First-principles data

Rb2GeBr3Cl2I in P1 (Cm order with 40% unlike pairs) was studied in PET-MAD-S 1.6 (machine-learned potential), where its energy difference ΔE with respect to the Cm arrangement having 60% dissimilar-atom pairs equals -1.509 meV atom⁻¹.